Calculated properties

Mn at the Σ5 (310)[001] symmetric tilt grain boundary in fcc Ir, one solute atom per 0.94 nm² by DFT-PBEsol (remark: the same calculation in r2SCAN missed its lab check) → E_seg at the most favorable segregation site, relative to a substitutional site in bulk Ir (negative if bound) 0.09 eV